Q: What does PET-OMAD-S+D3(BJ) (machine-learned potential) give for LiIO₃ (P6₃) (-0.8% biaxial strain in the (0001) plane)?
A: The lowest zone-center optical phonon frequency (negative if imaginary) is 153.9 cm^-1, the average κ_L at room temperature is 3.824 W/m-K, the lattice thermal conductivity perpendicular to the c axis at room temperature is 3.427 W/m-K, the lattice thermal conductivity in the c direction at room temperature is 4.617 W/m-K and the mean κ_lat of the monoisotopic crystal at room temperature is 3.830 W/m-K.
Measurements on unstrained LiIO3 (P63) find a thermal conductivity of 1.27 W/(m K) (in the basal plane, 300 K). Measurements on unstrained LiIO3 (α, P63) find a thermal conductivity of 1.27 W/(m K) (single crystal, in the basal plane) and a thermal conductivity of 0.65 W/(m K) (single crystal, along c).